First-principles data

Calculations on C14H16N2O6Zn in P-1 with r²SCAN+rVV10 yield an energy of formation of -0.4 eV per atom.
With r²SCAN+rVV10, we obtain for Ra$_{2}$Te$_{3}$ in P-1 a mean Bader charge (Ra) of 1.45 e and a mean Bader charge (Te) of -0.97 e.
Calculations on Cs$_{2}$CeSnS$_{4}$ in P2/m with r²SCAN+rVV10 yield a field gradient Vzz (Sn) of 1.30 ×10²¹ V/m² and a field gradient's asymmetry (Sn) of 0.70.
With r²SCAN+rVV10, we obtain for KDyS2 in R-3m an electron density of states mass of 1.4 m_e, an effective density of conduction states at 300 K of 4e+19 per cm³, a distance to the next conduction band of 2.63 eV, a hole mass of 0.84 m_e, a hole density of states mass of 1.7 m_e and an effective density of valence states at 300 K of 5.3e+19 per cm³.
Calculations on SrHg$_{2}$F$_{8}$ in I422 with DFT (r2SCAN) yield a nearest neighbours (Hg–F) of 2.06 Å and a nearest neighbours (Sr–F) of 2.50 Å.
Calculations on C$_{6}$H$_{8}$ClCuN$_{2}$ in C2/c with r²SCAN+rVV10 yield an electrons per atom (filled shells, C 2p) of 2.6, a band centre from the valence band top (filled shells, C 2p) of -6.10 eV, an electrons per atom (filled shells, Cl 3p) of 5.7 and a band centre from the valence band top (filled shells, Cl 3p) of -2.91 eV.
Calculations on Hf$_{2}$Cu$_{2}$Al in P4/mbm with DFT (r2SCAN) yield a mean Bader charge (Hf) of 1.49 e, a mean Bader charge (Cu) of -1.68 e and a mean Bader charge (Al) of 0.38 e.
With r²SCAN+rVV10, we obtain for TlYP$_{2}$Se$_{6}$ in P2$_{1}$ a mean electron mass of 1.50 electron masses.
With hybrid DFT (HSE06), we obtain for TlAg$_{2}$MoCl$_{8}$ in P-1 a calculated band gap of 1.8 eV.
Calculations on Ag$_{5}$ZnSb in P4/mmm with DFT (r2SCAN) yield a field gradient Vzz (Zn) of -1.30 ×10²¹ V/m², a field gradient's asymmetry (Zn) of 0.00, a quadrupole coupling size (Zn) of 3.83 MHz, a highest NQR line (Zn) of 1.15 MHz, a field gradient Vzz (Sb) of 5.14 ×10²¹ V/m² and a field gradient's asymmetry (Sb) of 0.00.
With DFT (r2SCAN), we obtain for MnFe$_{2}$NiN in P4/mmm a resistivity times mean free path along worst axis of 16.6 ×10⁻¹⁶ Ω m² and a spin polarisation of current of 31 %.
Calculations on Cs$_{2}$TcIBr$_{5}$ in I4mm with r²SCAN+rVV10 yield a nearest neighbours (Tc–Br) of 2.53 Å, a nearest neighbours (Tc–I) of 2.72 Å and a nearest neighbours (Cs–Br) of 3.80 Å.
Calculations on FeNiPt$_{3}$ in C2/c with DFT (r2SCAN) yield a plasma frequency of 4.87 eV, a rms Fermi velocity of 3.99 ×10⁵ m/s, a resistivity times mean free path of 11.5 ×10⁻¹⁶ Ω m², a lowest plasma frequency of 4.16 eV, a highest plasma frequency of 5.54 eV and a resistivity times mean free path along best axis of 9.04 ×10⁻¹⁶ Ω m².
Calculations on YNi$_{2}$RhGa$_{4}$ in R-3m with DFT (r2SCAN) yield a colour CIELAB (L*) of 75, a colour CIELAB (a*) of 2, a colour CIELAB (b*) of 2 and a colour CIELAB (C*) of 3.
With DFT (r2SCAN), we obtain for Ba$_{2}$Sr$_{6}$Pd in Fm-3m a mean Bader basin volume (Ba) of 53.7 Å³, a mean Bader basin volume (Sr) of 51.2 Å³ and a mean Bader basin volume (Pd) of 61.1 Å³.
Calculations on cubic K2SnCl6 in Fm-3m with r²SCAN+rVV10 yield an electrons per atom (filled shells, K 3p) of 6.0, a band centre from the valence band top (filled shells, K 3p) of -11.57 eV, an electrons per atom (filled shells, Sn 5s) of 1.0, a band centre from the valence band top (filled shells, Sn 5s) of -7.76 eV, an electrons per atom (filled shells, Sn 5p) of 1.8 and an electrons per atom (filled shells, Cl 3p) of 5.5.
Calculations on K$_{2}$PO$_{3}$F in Pnma with DFT (r2SCAN) yield a mean Bader charge (K) of 0.89 e, a mean Bader charge (P) of 3.84 e, a mean Bader charge (O) of -1.58 e and a mean Bader charge (F) of -0.86 e.
With DFT (r2SCAN), we obtain for Y$_{2}$Mg$_{3}$Ga$_{2}$ in C2/m a volume of 23 Å³ per atom.
Calculations on Ca2ScHfP4 in P2/m with DFT (r2SCAN) yield a reflectance (450 nm) of 32 %, a reflectance (550 nm) of 36 %, a reflectance (633 nm) of 37 % and a reflectance (650 nm) of 37 %.
Calculations on Ti$_{3}$NiPt$_{2}$Ga$_{2}$Al in Amm2 with DFT (r2SCAN) yield a calculated band gap of 0.0 eV.
Calculations on La$_{3}$CoIn in C2/m with DFT (r2SCAN) yield a colour CIELAB (L*) of 81, a colour CIELAB (a*) of -1, a colour CIELAB (b*) of 1 and a colour CIELAB (C*) of 2.
Calculations on AsP$_{3}$ in R3m with r²SCAN+rVV10 yield a calculated least direct gap of 1.52 eV.
Calculations on La$_{3}$Ga$_{2}$Ge$_{3}$ in Cmcm with DFT (r2SCAN) yield a bulk modulus of 71 GPa.
With DFT (r2SCAN), we obtain for SrCa$_{2}$MgF$_{8}$ in P2/m an electrons per atom (filled shells, F 2p) of 5.8 and a band centre from the valence band top (filled shells, F 2p) of -1.35 eV.